Crystal & Space group & System & measured & Method & Remark & Result \\
\hline
S at the Σ3 (111)[1-10] symmetric tilt grain boundary in fcc Ir & - & one solute atom per 0.77 nm² & - & RPBE & only its sign in r2SCAN was checked against measurements & Rice-Wang change in the work of separation per solute atom (negative if embrittling) (solute left where the cleavage finds it) -2.87 eV \\
the gas-phase dissociative electron attachment e⁻ + MgMe(NH2) → Mg(NH2)⁻ + CH3 & - & - & - & r2SCAN-D4//ωB97X-D3(BJ) & not checked against measurements & thermochemical threshold energy at 0 K 1.55 eV \\
cubic BAs & - & Fe$_{i}$, uncharged, 2 unpaired e⁻ & - & PBEsol (partly with r2SCAN force constants) + T-matrix and Boltzmann transport & the same calculation in r2SCAN missed its lab check; leaves out scattering by the defect's spin or reorientation; from a small supercell, whose images affect the defect strongly & threshold defect concentration (lowering the lattice thermal conductivity at 300 K by 10%) 4.5e+17 cm⁻³; threshold defect concentration (lowering the lattice thermal conductivity at 300 K by 50%) 5e+18 cm⁻³ \\
the gas-phase reaction HfEt(NMe2)3 → HfEt(NMe2)2 + NMe2 & - & - & - & a collision-limit estimate on ωB97M(2)//PBE0-D3(BJ) & not checked against measurements & log10 of an upper bound on the high-pressure rate constant in s⁻¹ (200 °C) -25.7; log10 of an upper bound on the high-pressure rate constant in s⁻¹ (300 °C) -17.7; log10 of an upper bound on the high-pressure rate constant in s⁻¹ (400 °C) -12.1 \\
amorphous mixed oxide of indium, gallium and zinc in the atomic proportions 1:2:1 & - & metal with a share of the trapped electrons at interstitial H (charge -1; with two electrons trapped on metals) & - & LAK ΔSCF on r2SCAN geometries & not checked against measurements; a learned potential made the glass; without the cell's charged background, about 0.2 eV higher per unit of positive charge; some sites may ionize in a larger cell; most sites include a lasting rearrangement of the glass; most sites are probably less stable than at charge +1 & core-level In 3d binding-energy shift (relative to its element's mean in the defect-free film, mean over the 5 sites where it's bonded to 3 O) -0.27 eV; core-level In 3d binding-energy shift (relative to its element's mean in the defect-free film, mean over the 7 sites where it's bonded to 4 O) -0.50 eV \\
a free-standing (101) film of 6 cation layers cut from tetragonal (P42/nmc) ZrO2 & - & indexed on a 3.6 × 3.6 × 5.2 Å cell, bare, doped with 2 Al for Zr and 1 O vacancy per 45 Å² cell, dopants in the middle layers & - & r2SCAN+rVV10 & not checked against measurements; the doped film is only metastable; the k-mesh can miss a band edge & ionisation energy (face with the higher vacuum level) 7.16 eV; ionisation energy (face with the lower vacuum level) 7.08 eV; electron affinity (face with the higher vacuum level) 3.13 eV; electron affinity (face with the lower vacuum level) 3.05 eV; theoretical band gap (counting any surface states) 4.03 eV \\
H$_3$O⁺-assisted cleavage of the Ge–O bond by HF in water for the Ge(OH)$_3$-OGe(OH)$_3$ cluster model of GeO$_2$ & - & 3 extra explicit H2O, [preassociated etchant] = 1 M, associative mechanism & - & LC-ωPBE-D3(BJ)/SMD//B3LYP-D4 & this method missed its lab check; the change with temperature is unreliable & log10 of the Eyring rate per bond in s⁻¹ (80 °C, 1 mol/L of preassociated etchant) 5.0 \\
isolated neutral Ge–Tl diatomic system & - & most stable electronic state found within the spin-unrestricted approach & - & scalar-relativistic MP2 & unlike r2SCAN's & net number of unpaired spins (2 Å apart) 1 \\
Ag interstitial in a-SiO$_2$ & - & average of the lowest-energy sites of the cells & - & r2SCAN+rVV10 on r2SCAN geometries & not checked against measurements; a learned potential made the glass; an electronic state is unsure; inside a band & transition level above valence band (+2/+1) -0.88 eV \\
amorphous Ga-Zn-O with Ga:Zn = 1:1 & - & Ga atom (bonded to 4 O; 3.44 Å from the defect) at interstitial H (charge -1; as H on metal; nearest metals Ga at 1.6 Å, Zn at 2.4 Å, Ga at 3.0 Å, Ga at 3.2 Å and Zn at 3.3 Å) & - & HSE06 on r2SCAN geometries & such values missed their lab check; a learned potential made the glass; usually not the lowest form at this charge & quadrupole coupling C_Q of ⁷¹Ga -14.4 MHz \\
amorphous mixed oxide of indium, gallium and zinc in the atomic proportions 2:3:1 & - & Ga atom (bonded to 6 O; 3.78 Å from the defect) at an O vacancy holding one H (charge +1; as H on metal; the missing O was bonded to 2 In and 1 Ga; nearest metals Ga at 1.7 Å, In at 2.1 Å, In at 3.3 Å, In at 3.5 Å and Ga at 3.6 Å) & - & r2SCAN & such values missed their lab check; a learned potential made the glass & quadrupole coupling C_Q of ⁷¹Ga 5.1 MHz; field-gradient asymmetry η 0.82 \\
reaction Ni(Cp)* → Ni(cyclo[CCHCHCHCH])* + H* on Al/Ni-terminated NiAl(110) precovered with 1.8 Ni(Cp) per nm² & - & slab cell with a surface area of 1.64 nm² & - & RPBE//rev-vdW-DF2 & the clean surface's cell may differ in width & energy of the transition state less that on the clean surface, both relative to the gas 0.26 eV \\
the gas-phase reaction CH3CH2CH2N(CH3)CH3 → HN(CH3)2 + CH3CHCH2 & - & - & - & ωB97M-V//PBE0-D3(BJ) & this method missed its lab check on main-group barriers & activation enthalpy at 298 K (one step) 280.6 kJ/mol \\
bixbyite In2O3 & Ia-3 & Co on In's site, charge 0, spin 2, on the In site with 6 O at a mean 2.18 Å, about S6 symmetry, nucleus: In with 6 O at 2.17 to 2.19 Å, 5.07 Å from the atom with the most spin, mean of 6 alike & - & HSE06 & the isotropic part lacks core polarization & principal ¹¹⁵In hyperfine value (smallest in size) -0.67 MHz; principal ¹¹⁵In hyperfine value (middle in size) -0.97 MHz; principal ¹¹⁵In hyperfine value (largest in size) -1.02 MHz \\
Ge(100)-(2×1) surface with every surface dimer terminated by one Cl per atom & - & etch step (*Ge)2GeCl2 → the surface without it + GeCl2(g) (GeCl2 leaving; once the site has reacted with 1 HCl), 1.28 nm² slab cell & - & RPBE//r2SCAN+rVV10 & r2SCAN+rVV10 missed its lab check on desorption; includes the strain of a crowded layer & reaction energy (to the separated products) -0.10 eV; desorption energy of the gaseous product -0.15 eV \\
PtSi & Pnma & unsupported nanowire of diameter 0.74 nm with its axis along [100], made, 16 atoms/cell, cell formula Pt$_8$Si$_8$ & undoped PtSi (B31, Pnma): band gap 0 eV (a metal, no gap) & r2SCAN & partly reconstructed from the ideal cut & theoretical band gap 0.16 eV \\
gas-phase reaction Bi(NEt2)3 + H2O → Bi(NEt2)2(OH) + HNEt2 & - & - & - & ωB97M(2)//PBE0-D3(BJ) & not checked against measurements & reaction enthalpy at 298 K -28.1 kJ/mol \\
amorphous SiC:H dielectric whose H atomic fraction is 42% (represented by Si$_{40}$C$_{44}$H$_{60}$) & - & reaction Si-CH3 + HCl → Si-Cl + CH4 of one molecule with one Si-CH3 bond, at one 1.88 Å bond picked for a low transition state and as typical, with the attacked Si bonded to 4 C, and the leaving C to 3 H and 1 Si at angles of 106°, 108° and 120° to the bond & - & transition-state theory on r2SCAN+rVV10 & not checked against measurements; the glass is a bond-switching model; a higher saddle may lie on the way; no tunnelling or back reaction & log10 of the prefactor in s⁻¹ (including the zero-point term, 900 °C) 13.0 \\
H-passivated Si(110) & - & reaction GaCH3(g) + H* → GaH(CH3)* (insertion in a surface bond) at a surface Si atom, A$_{cell}$ = 1.25 nm² & - & HSE06-D3(BJ)//r2SCAN+rVV10 with a CCSD(T) cluster correction & not checked against measurements & activation barrier (from the adsorbed state) 0.77 eV; transition-state energy (relative to the separated reactants) 0.36 eV; reverse barrier 1.55 eV; overall barrier (largest rise from any state to a later one) 0.77 eV \\
pristine (100) surface of TiN & - & MoOF4 adsorbed on a full inhibitor layer of butanethiol (bound by BuSH → C4H9S* + ½ H2; 5.6 per nm²), in-plane cell area 1.78 nm² & - & rev-vdW-DF2//r2SCAN+rVV10 & not checked against measurements; its electronic state is in doubt; the adsorbed precursor is ionized, so this holds only at about one per cell; the reference layer relaxed to a lower form & molecular adsorption energy (negative if bound) -0.58 eV \\
amorphous SiO2 with 4.1 OH per nm² & - & reaction [C5H13O2Si]* + Mo(PhEt)2 → [C5H13O2Si]Mo(PhEt)* + PhEt (Mo(PhEt)2 = bis(ethylbenzene)molybdenum) at a full inhibitor layer of trimethoxy(propyl)silane (bound by Si(nPr)(OMe)3 + H* → SiC5H13O2* + CH4O; 2.8 per nm²), less one molecule per cell,, 1.45 nm² cell & - & r2SCAN+rVV10 & not checked against measurements; one patch of a glass that a learned potential made; the slab has a lower form & reaction energy (from the separated reactants to the separated products) 1.96 eV \\
Mo(CO)6 adsorbed on bare InP(110) & - & coverage 0.68 per nm², intact & - & r2SCAN+rVV10 & this method missed its lab check & adsorption energy (negative if bound) -0.64 eV \\
TaN(001)/m-HfO$_2$(001)/TaN(001) MIM structure & - & Ta atom (bonded to 5 N at 2.06 to 2.55 Å and 1 Hf at 3.30 Å; in the electrode's outer plane) in a stack & - & r2SCAN ΔSCF & atoms' shifts narrowly missed their lab check; one small model of the interface; the stack has a lower, rebuilt form & difference of the Ta 4f binding energy from that of gaseous TaF5 (the solid's counted from the Fermi level, and the gas's from the vacuum level) -11.81 eV; core-level Ta 4f binding-energy shift (relative to the mean line inside the electrode) 0.14 eV \\
Ni & Fm-3m & in tension along [110], other stresses relaxed & - & r2SCAN & the same calculation in PBEsol missed its lab check & ideal tensile strength (first peak of the true stress) 11.6 GPa \\
Al$_2$O$_3$ in the amorphous state & - & one Ar atom, bottleneck site of one supercell, within a ring formed by 6 Al and 6 O atoms, centred 0.88 Å from the closest atom of the undistorted network, shortest contact Ar···Al = 2.22 Å & - & PBE0-D3(BJ) on r2SCAN+rVV10 geometries & not checked against measurements; a learned potential made the glass; bonds of the glass change; a lower path may be missing & barrier to permeation (highest point of the easiest path through the glass, relative to the free gas) 5.36 eV; barrier to diffusion (highest point of the easiest path through the glass, relative to the lowest site) 4.65 eV \\
3C-SiC & F-43m & Br on C's site, with the pure elements as reservoirs & - & HSE06 & not checked against measurements & formation energy with Fermi level in mid gap 4.92 eV; most stable charge with Fermi level in mid gap 3 e; formation energy with Fermi level at valence band top (charge +3) 1.58 eV; formation energy with Fermi level at valence band top (charge +2) 2.97 eV; formation energy with Fermi level at valence band top (charge +1) 4.68 eV \\
wurtzite AlN with B on 16.7% of the cation sites, with the dopants filling adjacent basal planes in turn & - & stress-free, Al40B8N48 cell, uniform polarization reversal through the layered hexagonal structure & - & r2SCAN+rVV10 & - & volume per cation site (at the transition state) 19.48 Å³; c/a ratio (at the transition state) 1.394; theoretical band gap (at the transition state) 3.09 eV \\
Pca2₁ Hf$_{0.5}$Zr$_{0.5}$O$_2$ with 9.38% Ge on the cation sites & - & no applied stress, one SQS realization with cell contents Zr$_{15}$Hf$_{14}$Ge$_3$O$_{64}$ & - & r2SCAN+rVV10 & not checked against measurements & mean optical permittivity 4.82 \\
elementary step CH$_3$CCHC(CH$_3$)O* → CH$_3$CCHCCH$_3$* + O* at the Co/Si-terminated (100) surface of CoSi & - & - & - & harmonic transition-state theory on rev-vdW-DF2 & this method missed its lab check on barriers & log10 of the forward rate constant in s⁻¹ (200 °C) 7.3; log10 of the forward rate constant in s⁻¹ (300 °C) 8.3; log10 of the forward rate constant in s⁻¹ (400 °C) 9.1; log10 of the backward rate constant in s⁻¹ (300 °C, per site at unit coverages) 7.4 \\
zinc-blende CdS & F$\bar{4}$3m & O$_{i}$, chemical potentials referenced to the elemental phases & - & rev-vdW-DF2 with HSE06 band edges & a lower state may be missing; not checked against measurements & formation energy with Fermi level in mid gap 0.07 eV; most stable charge with Fermi level in mid gap 0.00 e \\
wurtzite CoO(0001) with 5.7 bridging OH per nm² (a model of cobalt's native oxide), carrying the product of MoCl5 → MoCl4* + Cl* & - & reaction MoCl4* + H2 → MoHCl3* + HCl, supercell area 1.40 nm², p$_{gas}$ = 10 Pa & - & transition-state theory on rev-vdW-DF2//r2SCAN+rVV10 & not checked against measurements; a lower path may exist; a spin crossing wasn't calculated; other bonds change too; the precursor's own reaction is doubtful; this method nearly closes the oxide's gap & log10 of the reverse rate constant in s⁻¹ (250 °C) 9.0 \\
the aqueous cleavage of the Si-O bond of Si(C3H7)(OH)2-OSiH3 (a cluster model of a low-k film or a silane's monolayer) by HF & - & 3 further explicit waters, etchant at 1 mol/L, associative path & - & PBE0-D3(BJ)/SMD//B3LYP-D4 & this method missed its lab check; the change with temperature is unreliable & log10 of the Eyring rate per bond in s⁻¹ (80 °C, 1 mol/L of etchant) 1.3 \\